PET-MAD-S 1.6 (machine-learned potential) run on orthorhombic ordered Hg0.75Cd0.25S0.5Se0.5 [Cmm2] finished: bulk modulus K = 50 GPa